Q: What does LAK on r2SCAN geometries give for a Zn atom (bonded to 5 O; 3.46 Å from the defect) at interstitial H (charge -1; as H on metal; nearest metals In at 1.9 Å, In at 2.0 Å, In at 2.2 Å, In at 3.0 Å and Zn at 3.3 Å) in amorphous InZnO_x (In/Zn = 2/1) (remark: such values missed their lab check; a learned potential made the glass; usually not the lowest form at this charge; includes a lasting rearrangement of the glass)?
A: The electric quadrupole interaction constant C_Q(⁶⁷Zn) is 9.9 MHz.

Q: What does DD-r2SCAN give for C on O's site next to Sn on Hf's site in monoclinic HfO2 (P21/c) (on the O site with 3 Hf neighbours at a mean 2.08 Å, net spin 0 μB at charge +2 and 1 μB at charge +1, in a metastable form at charge +2) (remark: a lower electronic state was found; one charge is never the lowest (negative U); such values missed their lab check)?
A: The vertical emission energy for radiative electron capture at charge state +2 is 2.57 eV and the vertical photoionisation energy for electron release from charge state +1 is 5.28 eV.

Task: estimate the PBE0-D3(BJ)//ωB97X-D3(BJ) result for the reactant complex (RC) for the ligand-exchange reaction InH$_2$(CH$_3$) + BH$_3$ → InH$_3$ + BH$_2$CH$_3$ in the gas phase (singlet) (remark: not checked against measurements).
Answer: H$_{rel}$ (298 K, separated reactants as zero) -152.6 kJ mol⁻¹

Task: estimate the r2SCAN+rVV10 result for a top Pb atom (originally bonded to 7 F) carrying 1 TMEDA (TMEDA = tetramethylethylenediamine) on β-PbF2(111) (1.35 nm² cell).
Answer: Bader atomic charge of Pb 1.57 e, sum of the Bader charges of the ligands 0.13 e, outward displacement of the Pb atom 0.07 Å, minimum bond length of the Pb atom to the surface 2.44 Å and remaining surface coordination of the Pb atom, ligands excluded 5

Task: estimate the r2SCAN ΔSCF on r2SCAN+rVV10 geometries result for a C atom (in CH4Al; bonded to 3 H and Al) of reacted AlHMe2 (split into CH4AlCl (with Cl from the slab, on Cl) and CH3 (on Si)) on Cl-terminated Si(100)-(2×1) (one Cl per dimer atom) (coverage 0.85 per nm²) (remark: its lab check passed, but had no case like this; other products may be lower).
Answer: binding energy E$_b$ of the carbon 1s level with respect to the vacuum level of the surface without adsorbates (calibrated to one measured line) 288.41 eV

Task: estimate the DFT-HSE06 result for hydrogen interstitial near the interface between orthorhombic Hf$_{0.5}$Zr$_{0.5}$O$_2$(100) and amorphous SiO$_2$ (2.3 Å into the orthorhombic Hf0.5Zr0.5O2 from interface 1, bonded to 1 O at charge +1, bonded to 1 Si at charge -1) (remark: one site in one model; its depth differs with its charge; this method missed its lab check).
Answer: trap energy above the o-Hf$_{0.5}$Zr$_{0.5}$O$_2$ valence band maximum, +1/-1 transition 3.49 eV, (+1/-1) CTL below the CBM of orthorhombic Hf$_{0.5}$Zr$_{0.5}$O$_2$ 2.07 eV, defect level (+1/-1) above E$_V$ of a-SiO$_2$ 4.09 eV and depth of the (+1/-1) defect level below the conduction band edge of amorphous SiO$_2$ 3.38 eV

Task: estimate the DLPNO-CCSD(T)/CBS//B3LYP-D4 plus ωB97M-V/SMD solvation result for H$_3$PO$_4$-mediated Si–O bond scission in the SiO$_2$ model cluster Si(OH)F$_2$-OSiH$_3$ in water (1 further explicit water, etchant at 1 mol/L, associative path) (remark: this method missed its lab check).
Answer: ΔG(separated reactants → reactant complex) at 25 °C 20.6 kJ mol⁻¹, G$_{rel}$ of the 1st intermediate (adduct, T = 25 °C, referenced to separated reactants) 37.0 kJ mol⁻¹, ΔG of the second intermediate vs. separated reactants (adduct, 25 °C) 58.8 kJ mol⁻¹, ΔG(separated reactants → Si-O cleavage TS3) at 25 °C 59.3 kJ mol⁻¹ and Gibbs energy ΔG of the post-reactive complex relative to the reactants at infinite separation (25 °C) 37.4 kJ mol⁻¹

Task: estimate the DFT-r2SCAN result for a Zn atom (bonded to 3 O; to 4 O without the defect; 1.70 Å from the defect) at an O vacancy holding one H (charge -1; as H on metal; the missing O was bonded to 1 In and 2 Zn; nearest metals Zn at 1.7 Å, In at 1.9 Å, Zn at 2.0 Å, Zn at 3.1 Å and Zn at 3.4 Å) in amorphous InZnO_x (In/Zn = 1/1) (remark: such values missed their lab check; a learned potential made the glass; it may ionize in a larger cell; metals trap two of the electrons, and in HSE06 such forms are almost never as stable as charge +1).
Answer: electric quadrupole interaction constant C_Q(⁶⁷Zn) 19.7 MHz and EFG asymmetry parameter η 0.65

Q: What does r2SCAN+rVV10//rev-vdW-DF2 give for AlHI$_2$* → AlHI* + I* on η2-CuAl(001) (Al/Cu-terminated, axis convention b < c < a) (remark: the same calculation in rev-vdW-DF2 missed its lab check)?
A: The E$_{TS}$ − E$_{IS}$, with the adsorbed reactant as initial state is 0.23 eV and the transition-state energy relative to the gas-phase reactant is -2.22 eV.

Q: What does HSE06 on r2SCAN geometries give for an O atom (bonded to 1 In and 2 Ga; 2.58 Å from the defect) at an O vacancy holding two H (charge 0; as two H on metals; the missing O was bonded to 2 In, 1 Ga and 1 Zn; nearest metals In at 2.0 Å, Ga at 2.3 Å, Zn at 2.6 Å, In at 2.6 Å and Zn at 3.5 Å) in amorphous InGaZnO$_4$ with a low mass density of 4.75 g cm⁻³ (remark: such values missed their lab check; a learned potential made the glass; includes a lasting rearrangement of the glass)?
A: The NQCC C_Q for ¹⁷O is -5.67 MHz.

Task: estimate the DD-RSH-CAM result for an iridium-for-boron substitution (Ir$_{\mathrm{B}}$) in Al$_7$BN$_8$ (#8) (an ordered alloy).
Answer: distance between Ir and its nearest neighbor N in the -4 charge state 2.18 Å and Δr(Ir) from the lattice site, q = -4 0.78 Å

Q: What does one-shot HSE06 on r2SCAN+rVV10 orbitals and geometries give for a free-standing Hf$_{0.5}$Zr$_{0.5}$O$_2$ slab (parent phase: polar orthorhombic Pca21, orientation: (010), cation layers: 6) (polar axis c, Hf and Zr in alternate planes, 2×1 cell, bare, doped with 1 Si for Hf per 53 Å² cell, dopants in the outermost cation layer) (remark: the same calculation in r2SCAN+rVV10 missed its lab check)?
A: The segregation energy E$_{seg}$ with respect to the middle of the film (negative values favor segregation) is -1.292 eV per Si.

Q: What does DFT-HSE06 give for Al on Ge's site next to interstitial H in diamond-cubic Ge (Fd-3m) (at the measured lattice, charge 0, Cs symmetry, local vibrational mode: the highest of 5, an asymmetric Ge-H-Al stretch) (remark: the cell may be too small; rough, as the stretch pulls hard on its neighbours)?
A: The ω$_{harm}$ (64-site cell, 1 k-point) is 2044 cm-1.

Q: What does DFT-r2SCAN give for a Ga atom (bonded to 4 O; 2.82 Å from the defect) at interstitial H (charge +1; as a hydroxyl; nearest metals Zn at 2.5 Å, Ga at 2.5 Å, Zn at 2.5 Å, Zn at 2.6 Å and Ga at 2.8 Å) in amorphous GaZnO_x (Ga/Zn = 1/1) (remark: not checked against measurements; a learned potential made the glass; includes a lasting rearrangement of the glass; without the cell's charged background, about 0.2 eV higher per unit of positive charge; with the core hole its sign may differ)?
A: The initial-state Ga 1s core-level shift (CLS) from the mean Ga binding energy in the defect-free film is 0.43 eV and the initial-state Ga 1s core-level binding energy shift relative to the same atom in the defect-free structure is 0.43 eV.

Q: What does DFT-HSE06 give for S on As's site next to interstitial H in zinc-blende GaAs (F-43m) (in its lowest form at each charge) (remark: the pair may not be bound)?
A: The hydrostatic strain-induced shift in formation energy for charge state q = +2 at ΔV/V = -1.5%, with E$_F$ at the valence band maximum is 86 meV, the hydrostatic strain-induced shift in formation energy for charge state q = +2 at ΔV/V = +1.5%, with E$_F$ at the valence band maximum is -83 meV, the strain-induced change in formation energy of the defect in charge state +2 with the Fermi level at the valence band maximum, most favourable orientation, (001) biaxial strain of -2% is 272 meV, the strain-induced change in formation energy of the defect in charge state +2 with the Fermi level at the valence band maximum, most favourable orientation, (001) biaxial strain of +2% is 126 meV, the change in defect formation energy at -1% strain under uniaxial stress along [110] for charge state +2, most favorable orientation, Fermi level at the VBM is 134 meV and the change in defect formation energy at +1% strain under uniaxial stress along [110] for charge state +2, most favorable orientation, Fermi level at the VBM is 19 meV.

Task: estimate the DFT-r2SCAN result for Be on Al's site next to Si on Al's site in wurtzite AlN (P63mc) (charge 0) (remark: such values missed their lab check, which had only other elements).
Answer: Al 2p ΔBE (initial state, defective minus perfect crystal, 3-atom average at 2.6 Å from the defect center) 0.04 eV, initial-state chemical shift of the aluminum 2p binding energy for one atom 3.4 Å from the centre of the defect, referenced to the perfect lattice -0.18 eV, Al 2p ΔBE (initial state, defective minus perfect crystal, 2-atom average at 4.0 Å from the defect center) -0.20 eV, initial-state chemical shift of the aluminum 2p binding energy for one atom 4.1 Å from the centre of the defect, referenced to the perfect lattice 0.25 eV and initial-state chemical shift of the aluminum 2p binding energy for one atom 4.6 Å from the centre of the defect, referenced to the perfect lattice -0.12 eV